DFT results

At the r2SCAN+rVV10 level, the reaction BuPO3H2 → PC4H10O3* + H* (BuPO3H2 = butylphosphonic acid) on AlN(0001) fully covered by NH₂ and NH₃ in a 3:1 ratio, one per top Al site (1.00 nm² cell) (remark: the polar slab has an unscreened field) shows a length of the new H-N bond in the product of 1.04 Å. At the r2SCAN ΔSCF on r2SCAN+rVV10 geometries level, an O atom (bonded to C and Hf; accepting an H bond from N; one of 4 alike) of intact adsorbed Hf(OiPr)4 on β-Si₃N₄ (0001) facet functionalized with NH₂ at 6.0/nm² and NH at 6.0/nm² (coverage 0.67 per nm²) (remark: not checked against measurements) shows a core-level O 1s binding-energy shift (relative to O bonded to C and Hf in gaseous Hf(OiPr)4) of -1.45 eV, an initial-state part of the O 1s shift (relative to O bonded to C and Hf in gaseous Hf(OiPr)4) of -0.60 eV and a final-state (screening) part of the O 1s shift (relative to O bonded to C and Hf in gaseous Hf(OiPr)4) of -0.85 eV. According to HSE06 on r2SCAN geometries, a Ga atom (neighbours O at 1.85, 1.86, 1.87 and 1.91 Å; nearest metal Zn at 2.88 Å; 2.62 Å from the defect) at an O vacancy (charge +2; the missing O was bonded to 3 Ga; nearest metals Ga at 2.3 Å, Ga at 2.6 Å, Ga at 2.8 Å, Ga at 2.8 Å and Zn at 2.9 Å) in amorphous In-Ga-Zn oxide (In:Ga:Zn = 1:3:2) (remark: such values missed their lab check; a learned potential made the glass) has a quadrupole coupling C_Q of ⁷¹Ga of 27.3 MHz and a field-gradient asymmetry η of 0.27. At the HSE06 on r2SCAN geometries level, an O atom (bonded to 2 In, 1 Ga and 1 Zn; 3.16 Å from the defect) at an O vacancy (charge 0; the missing O was bonded to 3 In; nearest metals In at 1.7 Å, In at 2.1 Å, In at 2.4 Å, Ga at 2.9 Å and Ga at 3.5 Å) in a-InGaZnO₄ (cooling rate 3 K/ps) (remark: such values missed their lab check; a learned potential made the glass; the sign means little, as η is near 1) shows a quadrupole coupling C_Q of ¹⁷O of 1.74 MHz. According to PBEsol ΔSCF on r2SCAN+rVV10 geometries, a surface Hf atom (bonded to 6 O, and to F of the adsorbate; 1.7 Å below the adsorbate-free surface's top heavy atom; one of 2 alike) beside reacted ClF3 (split into ClF2 (on Hf) and F (on Hf)) on hydroxylated monoclinic HfO₂ (1̄11) facet with 2.3 terminal OH and 2.3 μ-OH groups per nm² (coverage 0.76 per nm²) (remark: its lab check passed, but had no case like this; its calibration, in a metal, may not carry over; other products may be lower; less sure for a transition metal in a compound) has a core-level Hf 4f7/2 binding energy (from the vacuum level of the adsorbate-free surface, calibrated to one measured line) of 21.15 eV. According to r2SCAN-D4//ωB97X-D3(BJ), the gas-phase dissociative ionization e⁻ + HfMe(NMe2) → HfMe⁺ + NMe2 + 2 e⁻ (remark: not checked against measurements; the spin-orbit correction may lower a closed shell slightly too much) has a thermochemical threshold energy at 0 K of 10.20 eV. At the optB88-vdW//rev-vdW-DF2 level, Ru(EtCp)(dmpd) adsorbed on Ru(10-11) (dmpd: 2,4-dimethylpentadienyl) (remark: the same calculation in rev-vdW-DF2 missed its lab check) shows an adsorption energy (negative if bound) of -1.74 eV and a formation energy (against Ru(s), CH4(g) and H2(g)) of 12.34 eV. At the ωB97X-D3(BJ) level, gaseous SiH3(iPr-amd)⁺ (doublet, rearranged, cation of: (N,N'-diisopropylacetamidinato)silane) shows a shortest Si-H distance of 1.477 Å and a shortest Si-N distance of 1.795 Å. According to r2SCAN molecular dynamics, the recoil ejection of Cl from the surface of (100)-oriented copper with 3.9 × 10¹⁴ chlorine atoms/cm² added to its bare surface (kick along the outward normal to the Cl atom, which has 4 Cl-Cu bonds to the surface and is outermost, 1.01 nm² cell at 0 K) (remark: this method missed its lab check on differences between elements' cohesive energies; the fragment may still share charge with the slab where its flight was stopped; from the kinematics of one elastic head-on hit from behind, so not a sputtering threshold) has a minimum He ion energy to give the threshold recoil of 9.96 eV, a minimum Ne ion energy to give the threshold recoil of 3.93 eV, a minimum Ar ion energy to give the threshold recoil of 3.64 eV, a minimum Kr ion energy to give the threshold recoil of 4.35 eV, a minimum Xe ion energy to give the threshold recoil of 5.42 eV and a minimum electron energy to give the threshold recoil of 55.6 keV. According to harmonic transition-state theory on r2SCAN+rVV10//rev-vdW-DF2, the reaction tmm* + O* → CH2C(CH)CH2* + OH* on Mo(111) (tmm: trimethylenemethane) (remark: the same calculation in rev-vdW-DF2 missed its lab check on barriers) has a log10 of the forward rate constant in s⁻¹ (200 °C, per site at unit coverages) of 1.5, a log10 of the forward rate constant in s⁻¹ (300 °C, per site at unit coverages) of 3.4, a log10 of the forward rate constant in s⁻¹ (400 °C, per site at unit coverages) of 4.7 and a log10 of the backward rate constant in s⁻¹ (300 °C, per site at unit coverages) of 8.5. According to HSE06 on r2SCAN geometries, an O atom (bonded to 2 In and 2 Zn; 3.99 Å from the defect) at interstitial H (charge -1; as H on metal; nearest metals In at 2.0 Å, In at 2.0 Å, Zn at 2.8 Å, In at 2.9 Å and In at 3.8 Å) in amorphous oxide of In and Zn in the atomic ratio 1:1 (remark: such values missed their lab check; a learned potential made the glass; usually not the lowest form at this charge) has a quadrupole coupling C_Q of ¹⁷O of 2.71 MHz. At the HSE06-D3(BJ) on r2SCAN+rVV10 geometries level, a parallel bilayer of PtS2 on HfS2 in AbC CaB stacking (sites lettered from the bottom, anions in capitals, strained to a common lattice) (remark: not checked against measurements; sensitive to the layer spacing, which this method didn't relax) shows an energy relative to AbC AbC stacking of 143.49 meV per unit cell. At the LAK on r2SCAN geometries level, an H atom (neighbours In at 1.99 Å (which has 4 O), In at 2.21 Å (5 O), In at 2.36 Å (5 O); nearest O at 2.69 and 2.73 Å) at an O vacancy holding two H (charge +2; as one H on metal and a hydroxyl; the missing O was bonded to 4 In; nearest metals In at 2.1 Å, In at 2.2 Å, In at 2.3 Å, In at 2.3 Å and In at 3.4 Å) in a-In–Ga–Zn–O with cation ratio In:Ga:Zn = 10:1:1 (remark: such values missed their lab check, which had only other elements; a learned potential made the glass) shows a quadrupole coupling C_Q of ²H of 0.022 MHz and a field-gradient asymmetry η of 0.75. According to r2SCAN+rVV10, atomic H adsorbed on hydroxylated β-Ga2O3(010), with 5.8 terminal OH and 5.8 bridging OH per nm² (coverage 0.73 per nm²) (remark: a self-trapped state could be lower; the gap nearly closes, so it's sensitive to the cell and method) has a nonlocal dispersion term of the adsorption energy of -0.07 eV, a zero-point energy change on adsorption of 0.32 eV and a highest harmonic wavenumber of the adsorbate of 3523 cm-1. At the r2SCAN level, an O atom (bonded to 1 In, 1 Ga and 1 Zn; 2.80 Å from the defect) at interstitial H (charge -1; as H on metal; nearest metals Zn at 1.7 Å, In at 2.0 Å, Ga at 2.5 Å, Zn at 3.0 Å and In at 3.1 Å) in amorphous In-Ga-Zn oxide (In:Ga:Zn = 4:2:3) (remark: not checked against measurements; a learned potential made the glass; usually not the lowest form at this charge; includes a lasting rearrangement of the glass; without the cell's charged background, about 0.2 eV higher per unit of positive charge; with the core hole its sign may differ) shows an initial-state O 1s binding-energy shift (relative to its element's mean in the defect-free film) of -0.30 eV and an initial-state O 1s binding-energy shift (relative to the same atom without the defect) of -0.34 eV. At the B2GP-PLYP-D3(BJ)//ωB97X-D3(BJ) level, the gas-phase dissociative electron attachment e⁻ + Mo(NtBu)2(OH) → Mo(NtBu)(OH) + NtBu⁻ (remark: not checked against measurements) shows a thermochemical threshold energy at 0 K of 4.62 eV. At the r2SCAN-D4//ωB97X-D3(BJ) level, the electron-attachment-induced cleavage of vapor-phase SiFClI₂ into neutral SiFI₂ and the atomic chlorine anion (remark: not checked against measurements) shows a thermochemical threshold energy at 0 K of 0.84 eV. According to PBEsol, Y/Ta co-doped tetragonal ZrO₂ (P42/nmc) with 3.12% Y and 3.12% Ta on the cation sites (stress-free, one quasi-random Zr30YTaO64 cell) (remark: the same calculation in r2SCAN+rVV10 missed its lab check; functionals disagree widely) has a mean static permittivity (at fixed strain) of 58.8, a lowest principal static permittivity (at fixed strain) of 20.5, a middle principal static permittivity (at fixed strain) of 74.7 and a highest principal static permittivity (at fixed strain) of 81.1. At the DD-r2SCAN level, the Si self-interstitial in α-quartz silicon dioxide (P3₂21) (net spin 0 μB at charge +4 and 1 μB at charge +3, in a metastable form at charge +4) (remark: one charge is never the lowest (negative U); an unsure charge correction) shows a mass-weighted displacement ΔQ between the charge states (+4/+3) of 9.60 amu^½ Å and a largest displacement of an atom between the charge states (+4/+3) of 0.74 Å. At the LAK on r2SCAN geometries level, Si:B (Fd-3m, 3.12 at.% substitutional, N_B = 1.5×10²¹ cm⁻³) (periodic array of neutral dopants, at the undoped r2SCAN lattice, no spin-orbit coupling) (remark: not checked against measurements) shows a Fermi level below the valence band edge (undoped host with as many holes in jellium) of 0.390 eV. According to DD-PBE0 on HSE06 geometries, a N interstitial in α-aluminium oxide (R3̄c) (charge 0, spin 1/2, about C1 symmetry, nucleus: O with 4 Al at 1.81 to 2.04 Å, 3.3 Å from the atom with the most spin) has an isotropic ¹⁷O hyperfine coupling a of -12.9 MHz, an axial ¹⁷O hyperfine coupling b (A∥ = a + 2b) of -4.57 MHz, a quadrupole coupling eQVzz/h of ¹⁷O of 3.47 MHz and a net spin on the atom (in its Voronoi cell) of 0.024 electrons. According to transition-state theory on RPBE//r2SCAN+rVV10, the etch step *NbCl2 + *Cl → NbCl3(g) (the Nb is an adatom, and takes Cl from the terrace) on Nb(110) with a terrace Cl coverage of 0.8 nm⁻² (1.23 nm² cell) (remark: not checked against measurements; a higher saddle may lie on the way; the products lie above the transition state; the saddle may be that of another motion) has a log10 of the rate constant of crossing the barrier in s⁻¹ (25 °C) of 3.5, a log10 of the rate constant of crossing the barrier in s⁻¹ (250 °C) of 7.3 and a log10 of the rate constant of crossing the barrier in s⁻¹ (600 °C) of 9.3. At the optB86b-vdW on r2SCAN geometries level, Ru diffusion via vacancies in TiN (titanium mononitride) (Fm3̄m) (on N's site, paired with a vacancy of N) (remark: not checked against measurements; activation energies built on it missed their lab check) shows a migration barrier (in all three dimensions) of 2.77 eV and a top of the highest hop in which the guest moves (above the lowest guest-vacancy pair) of 0.58 eV. According to LDA on r2SCAN geometries, the inclusion of four cubically stacked layers on (0001) in CdS (cadmium(II) sulfide) (P6₃mc) (both faces together) has a step in an electron's potential energy across the fault (going towards the cation face) of -0.122 eV. According to rev-vdW-DF2//r2SCAN+rVV10, the reaction In(C2H5)2* + F* → In vacancy + InF(C2H5)2(g) at a top In atom (originally bonded to 6 F) on InF₃(011̄2) facet (1.17 nm² cell) (remark: not checked against measurements; a state may be metastable) has a desorption energy of the etch product of 2.43 eV. According to transition-state theory on ωB97M-V//r2SCAN+rVV10, the reaction Ru(EtCp)* + H2 → RuH(EtCp)* + H* (with that H on an atom that held the fragment) on hydroxylated monoclinic ZrO2(-111), with 4.5 bridging OH per nm², carrying the product of O-H* + Ru(EtCp)2 → O-Ru(EtCp)* + EtCpH (1.33 nm² cell, gas at 10 Pa) (remark: not checked against measurements; the precursor's own reaction is doubtful; the product can fall back, so it assumes a further step that takes 1 s) has a log10 of the net rate per site in s⁻¹, ignoring competing reactions (150 °C) of -12.5, a log10 of the net rate per site in s⁻¹, ignoring competing reactions (250 °C) of -12.1, a log10 of the net rate per site in s⁻¹, ignoring competing reactions (350 °C) of -11.8 and a log10 of the net rate per site in s⁻¹, ignoring competing reactions (450 °C) of -11.7. According to r2SCAN+rVV10, the reaction O-H* + Ru(EtCp)2 → O-Ru(EtCp)* + EtCpH (Ru(EtCp)2 = bis(ethylcyclopentadienyl)ruthenium) at a full inhibitor layer of (dimethylamino)trimethylsilane (bound by SiMe3(NMe2) + H* → SiC3H9* + C2H7N; 3.9 per nm²), less one molecule per cell, on a-Ta₂O₅ (4.7 OH/nm²) (1.27 nm² cell) (remark: not checked against measurements; crowded by its periodic images; one patch of a glass that a learned potential made; the slab has a lower form) has an activation barrier (from the adsorbed state) of 2.56 eV. According to LAK on r2SCAN geometries, InAs (F-43m) with Te on 6.25% of the As sites (1.1×10²¹ cm⁻³) (periodic array of neutral dopants, at the undoped r2SCAN+rVV10 lattice, no spin-orbit coupling) (remark: not checked against measurements) has a dopant scattering potential for electrons (rms matrix element times cell volume, between states 1.03 Å⁻¹ apart and 1.19 eV from the band edge) of 16 eV Å³. According to RPBE at r2SCAN's lattice, a C interstitial in zinc-blende GeSi (an ordered alloy, charge +1, C2v symmetry, local vibrational mode: the 3rd highest of 4, mostly of atoms other than the defect's C) has a harmonic wavenumber (64-site cell, one k-point) of 433 cm-1. At the PBEsol + transition-state theory with r2SCAN vibrations level, Ir_ad on fcc Ir(331) (ideal cut) (remark: the same calculation in r2SCAN missed its lab check) shows a log10 of the defect's own diffusion coefficient in cm²/s at 300 °C (across [-110]) of -16.8, a log10 of the surface mass-transport diffusivity δD in cm³/s at 100 °C (across [-110]) of -43.7, a log10 of the surface mass-transport diffusivity δD in cm³/s at 300 °C (across [-110]) of -31.5 and a log10 of the surface mass-transport diffusivity δD in cm³/s at 400 °C (across [-110]) of -28.1. At the r2SCAN level, NiAl (nickel monoaluminide) (Pm3̄m) (in shear on (112) along [-1-11], other stresses relaxed) shows a distance between the Ni-Ni neighbours that the load stretches most (at 17.5% shear strain) of 3.192 Å, a distance between the Ni-Ni neighbours that the load stretches most (at 21% shear strain) of 3.260 Å, a distance between the Ni-Ni neighbours that the load stretches most (at 24.5% shear strain) of 3.325 Å, a distance between the Ni-Ni neighbours that the load stretches most (at 28% shear strain) of 3.390 Å, a distance between the Ni-Ni neighbours that the load stretches most (at 31.5% shear strain) of 3.452 Å and a distance between the Ni-Ni neighbours that the load stretches most (at 35% shear strain) of 3.509 Å. At the rev-vdW-DF2 with HSE06 band edges level, a F interstitial in As₂Se₃ (arsenic(III) selenide) (C2/m) (with the pure elements as reservoirs) (remark: a lower state may be missing; not checked against measurements) shows a formation energy with Fermi level in mid gap of -1.79 eV and a most stable charge with Fermi level in mid gap of -1 e.